a dielectric-dependent hybrid + SOC run on β-(InₓGa₁₋ₓ)₂O₃ (x = 0.125)/β-AlGaO₃ (substrate: β-Al₀.₅In₀.₂₅Ga₁.₂₅O₃(010)) (remark: this method failed a lab check: barrier for holes) finished: valence band step from β-AlGaO₃ to β-In₀.₂₅Ga₁.₇₅O₃ = -0.0337 eV
a dielectric-dependent hybrid + SOC run on β-Ga₂O₃/β-AlₓIn₁₋ₓGaO₃ (x = 0.75) (substrate: β-Al₀.₇₅In₀.₂₅GaO₃(010)) (remark: this method failed a lab check: barrier for holes) finished: valence band step from β-Al₀.₇₅In₀.₂₅GaO₃ to β-Ga₂O₃ = -0.0204 eV
a dielectric-dependent hybrid + SOC run on NaSbO3/AgTaO3 on SrHf0.25Ti0.75O3(001) finished: valence band step from AgTaO₃ to NaSbO₃ = -1.16 eV, calculated bandgap of NaSbO₃ = 2.94 eV, calculated bandgap of AgTaO₃ = 3.28 eV
HSE06 + SOC run on InₓGa₁₋ₓP (x = 0.1875)/Si₁₋ₓGeₓ (x = 0.90625) (substrate: In₀.₁₂₅Ga₀.₈₇₅P(110)) finished: valence band step from Si₀.₀₉₃₇₅Ge₀.₉₀₆₂₅ to In₀.₁₈₇₅Ga₀.₈₁₂₅P = -1.13 eV, calculated bandgap of In₀.₁₈₇₅Ga₀.₈₁₂₅P = 2.13 eV, calculated bandgap of Si₀.₀₉₃₇₅Ge₀.₉₀₆₂₅ = 0.536 eV